DFT results

| crystal | space group | method | density of electronic states g(E) within roughly 0.2 eV on either side of the Fermi level [states/eV per atom] |
|---|---|---|---|
| La₂Mo₂C₃ | C2/m | WC | 0.403 |